crystal & symmetry & system & functional & remark & result \\
\hline
CuNi & P$\bar{6}$m2, hexagonal & - & PBEsol & doubtful & electronic density of states near the Fermi level (within about 0.2 eV) 0.842 states/eV per atom \\
Lu3InGaN5 & R3m & - & r2SCAN+rVV10 & - & volume 12.3 Å3/atom \\
Ge3Si3N8 & Cc & - & r2SCAN & - & conduction-band effective mass 0.38 m0 \\
Na6SiWO8 & P2 & - & PBEsol & - & computed bandgap 3.06 eV \\
SrTaNb2C6 & Cm & -2.4% biaxial strain in the (010) plane & PET-MAD-S 1.6 (machine-learned potential) & - & volume 12.2 Å3/atom \\
Zr$_{2}$TiY & P3m1, trigonal & -1% biaxial strain in the (0001) plane & PBE & - & strain perpendicular to the (0001) plane 0.780 % \\
Zn$_{5}$MgO$_{6}$ & P3m1, trigonal & -3% uniaxial strain along [1-100] & PBEsol & - & average Poisson strain 1.095 % \\
AlGa$_{3}$InSb$_{5}$ & Imm2, orthorhombic & +2.4% biaxial strain in the (001) plane & MACE-MPA-0 (machine-learned potential) & - & volume 31.6 Å3/atom \\
PdTaGe & P4/nmm, tetragonal & - & PET-OMAD-S (machine-learned potential) & - & elastic stiffness c11 187.7 GPa; elastic stiffness c12 148.5 GPa; elastic stiffness c13 109.2 GPa; elastic stiffness c33 324.0 GPa; elastic stiffness c44 -50.01 GPa \\
Ti$_{2}$TaZrSi$_{4}$ & Pmmm, orthorhombic & at 6 GPa & PBEsol & - & computed bandgap 0.00 eV \\
SnHfSr$_{2}$O$_{6}$ & P4/mcc, tetragonal & - & PBEsol & - & volume 13.4 Å3/atom \\
Al$_{2}$In$_{3}$PSb$_{4}$ & R3m, rhombohedral & - & PBEsol & - & electronic density of states near the Fermi level (within about 0.2 eV) 0.039 states/eV per atom \\